Calculated properties

Formula  Symmetry  Case  Theory  Remark  Result
bixbyite indium oxide  -  tungsten-on-indium substitution, 24d (0.28, 0, 0.25), at the defect's most favourable chemical potentials  r2SCAN with HSE06 band edges  further charges may be stable; Its formation energy is below zero at every Fermi level, so either the crystal takes up this defect in bulk, or a competing phase that would limit it isn't listed  defect formation energy of the +3 charge state for EF at the valence band edge -7.60 eV; defect formation energy of the +2 charge state for EF at the valence band edge -5.45 eV
Sm(SeO3)Cl  Pnma  hafnium-on-samarium substitution, in equilibrium with the host's decomposition products  r2SCAN with HSE06 band edges  further charges may be stable  defect formation energy of the +1 charge state for EF at the valence band edge -1.01 eV
Rb2In2(Te4O10)(TeO3)2  P-1  oxygen self-interstitial, under the most favorable growth conditions for the defect  r2SCAN with HSE06 band edges  further charges may be stable  defect formation energy of the +2 charge state for EF at the valence band edge 0.36 eV
anatase (titanium dioxide)  -  silicon-on-titanium substitution, under the most favorable growth conditions for the defect  r2SCAN with HSE06 band edges  -  defect formation energy of the +3 charge state for EF at the valence band edge -1.78 eV; defect formation energy of the +1 charge state for EF at the valence band edge 0.28 eV; defect formation energy of the 0 charge state for EF at the valence band edge 1.05 eV
Ba4Hf3O10  I4/mmm  niobium-on-hafnium substitution, lattice site 2a (0 0 0), growth environment most favourable for its incorporation  r2SCAN with HSE06 band edges  -  defect formation energy of the +1 charge state for EF at the valence band edge -3.70 eV; defect formation energy of the 0 charge state for EF at the valence band edge 0.52 eV; defect formation energy of the -1 charge state for EF at the valence band edge 5.11 eV
barium orthogermanate  P2_1/c  iron-on-germanium substitution, under the most favorable growth conditions for the defect  r2SCAN with HSE06 band edges  further charges may be stable  defect formation energy of the 0 charge state for EF at the valence band edge 0.06 eV
tin(IV) sulfite  P2_1/c  antimony-on-tin substitution, under the most favorable growth conditions for the defect  r2SCAN with HSE06 band edges  -  defect formation energy of the +1 charge state for EF at the valence band edge -0.88 eV
Cs2LiAl3F12  R-3m  Si on Al's site, in the growth that favours it most  r2SCAN with HSE06 band edges  -  defect formation energy of the +1 charge state for EF at the valence band edge -5.16 eV; defect formation energy of the -1 charge state for EF at the valence band edge 10.08 eV
SrCa2O3  P-3m1  calcium self-interstitial, under the most favorable growth conditions for the defect  r2SCAN with HSE06 band edges  further charges may be stable  defect formation energy of the +2 charge state for EF at the valence band edge -2.18 eV
monoclinic hafnium oxide  -  carbon-on-hafnium substitution, under the most favorable growth conditions for the defect  r2SCAN with HSE06 band edges  -  defect formation energy of the +4 charge state for EF at the valence band edge 1.53 eV; defect formation energy of the +3 charge state for EF at the valence band edge 0.74 eV; defect formation energy of the +1 charge state for EF at the valence band edge 1.19 eV; defect formation energy of the 0 charge state for EF at the valence band edge 2.18 eV; defect formation energy of the -1 charge state for EF at the valence band edge 6.55 eV; defect formation energy of the -2 charge state for EF at the valence band edge 10.62 eV
ZnInGaO4  R3m  Bi on Ga's site, in the growth that favours it most  r2SCAN with HSE06 band edges  further charges may be stable  defect formation energy of the +2 charge state for EF at the valence band edge -1.12 eV; defect formation energy of the +1 charge state for EF at the valence band edge 0.02 eV
In4Sn3O12  P1  antimony-on-tin substitution, lattice site 1a (0.4 0.69 0.86), growth environment most favourable for its incorporation  r2SCAN with HSE06 band edges  further charges may be stable; Its formation energy is below zero at every Fermi level, so either the crystal takes up this defect in bulk, or a competing phase that would limit it isn't listed  defect formation energy of the 0 charge state for EF at the valence band edge -0.56 eV
α-PbO2-type tin dioxide  -  cobalt-on-tin substitution, under the most favorable growth conditions for the defect  r2SCAN with HSE06 band edges  further charges may be stable  defect formation energy of the +2 charge state for EF at the valence band edge -0.10 eV
lithium triniobate  Cmcm  chlorine-on-oxygen substitution, growth environment most conducive to this defect, lattice site 4c (0, 0.92, 0.25)  r2SCAN with HSE06 band edges  further charges may be stable  defect formation energy of the +1 charge state for EF at the valence band edge -2.70 eV; defect formation energy of the 0 charge state for EF at the valence band edge 1.33 eV
K6Na3GaSb4  P63/mmc  Na on K's site, in the growth that favours it most  r2SCAN+rVV10 with HSE06 band edges  further charges may be stable  defect formation energy of the -2 charge state for EF at the valence band edge 3.14 eV
HgCd2O3  R-3m  interstitial H, in equilibrium with the phases into which the crystal would decompose  r2SCAN with HSE06 band edges  -  defect formation energy of the +1 charge state for EF at the valence band edge -0.62 eV
dithorium oxide phosphate  Cmce  gadolinium-on-thorium substitution, under the most favorable growth conditions for the defect  r2SCAN with HSE06 band edges  -  defect formation energy of the 0 charge state for EF at the valence band edge 2.35 eV; defect formation energy of the -1 charge state for EF at the valence band edge 3.77 eV
ZnTaO3F  P-1  sulfur-on-fluorine substitution, under the most favorable growth conditions for the defect  r2SCAN with HSE06 band edges  further charges may be stable  defect formation energy of the +1 charge state for EF at the valence band edge 0.17 eV
BaMgO2  P4/nmm  barium self-interstitial, under the most favorable growth conditions for the defect  r2SCAN with HSE06 band edges  further charges may be stable  defect formation energy of the +2 charge state for EF at the valence band edge -1.88 eV
GaAl4P5  Imm2  gadolinium-on-gallium substitution, under the most favorable growth conditions for the defect  r2SCAN with HSE06 band edges  -  defect formation energy of the 0 charge state for EF at the valence band edge 2.31 eV
Ba2VN3  Cmce  vanadium vacancy, under the most favorable growth conditions for the defect  r2SCAN with HSE06 band edges  further charges may be stable  defect formation energy of the -1 charge state for EF at the valence band edge 4.86 eV
alpha-NaFeO2-type SrHfN2  R-3m  hafnium on the strontium site, under the most favorable growth conditions for the defect  r2SCAN with HSE06 band edges  further charges may be stable  defect formation energy of the +1 charge state for EF at the valence band edge -1.09 eV; defect formation energy of the 0 charge state for EF at the valence band edge 0.10 eV
Ba3ZnON2  P4/mmm  oxygen on the nitrogen site, under the most favorable growth conditions for the defect  r2SCAN with HSE06 band edges  further charges may be stable  defect formation energy of the +1 charge state for EF at the valence band edge -0.40 eV; defect formation energy of the 0 charge state for EF at the valence band edge 0.89 eV
dolomite-type MgSn(BO3)2  -  aluminum-on-tin substitution, under the most favorable growth conditions for the defect  r2SCAN with HSE06 band edges  further charges may be stable  defect formation energy of the 0 charge state for EF at the valence band edge 1.77 eV
GaAlSb2  P-4m2  aluminum vacancy, under the most favorable growth conditions for the defect  r2SCAN+rVV10 with HSE06 band edges  -  defect formation energy of the +3 charge state for EF at the valence band edge 2.50 eV; defect formation energy of the +2 charge state for EF at the valence band edge 2.59 eV; defect formation energy of the -1 charge state for EF at the valence band edge 2.85 eV; defect formation energy of the -2 charge state for EF at the valence band edge 3.18 eV; defect formation energy of the -3 charge state for EF at the valence band edge 3.82 eV
BaTaF7  Pa-3  hafnium-on-tantalum substitution, under the most favorable growth conditions for the defect  r2SCAN with HSE06 band edges  -  defect formation energy of the 0 charge state for EF at the valence band edge 1.74 eV; defect formation energy of the -1 charge state for EF at the valence band edge 3.57 eV
1T-hafnium disulfide  -  niobium-on-hafnium substitution, under the most favorable growth conditions for the defect  r2SCAN+rVV10 with HSE06 band edges  -  defect formation energy of the +1 charge state for EF at the valence band edge -0.43 eV; defect formation energy of the 0 charge state for EF at the valence band edge 0.65 eV
haidingerite (CaHAsO4·H2O)  -  calcium self-interstitial, under the most favorable growth conditions for the defect  r2SCAN+rVV10 with HSE06 band edges  further charges may be stable  defect formation energy of the +1 charge state for EF at the valence band edge -0.48 eV
lead tellurite  P4_1  antimony-on-tellurium substitution, under the most favorable growth conditions for the defect  r2SCAN with HSE06 band edges  -  defect formation energy of the +2 charge state for EF at the valence band edge -0.10 eV; defect formation energy of the +1 charge state for EF at the valence band edge -0.07 eV
ZnTa2O6  Pbcn  Mn on Zn's site, in the growth that favours it most  r2SCAN with HSE06 band edges  -  defect formation energy of the 0 charge state for EF at the valence band edge 0.04 eV
Ba2SrWO6  R-3  lanthanum-on-barium substitution, under the most favorable growth conditions for the defect  r2SCAN with HSE06 band edges  further charges may be stable  defect formation energy of the +1 charge state for EF at the valence band edge -2.98 eV; defect formation energy of the 0 charge state for EF at the valence band edge 0.86 eV
SrAu2S2  I41/amd  Mn on Sr's site, in the growth that favours it most  r2SCAN+rVV10 with HSE06 band edges  -  defect formation energy of the +1 charge state for EF at the valence band edge 0.96 eV; defect formation energy of the 0 charge state for EF at the valence band edge 1.23 eV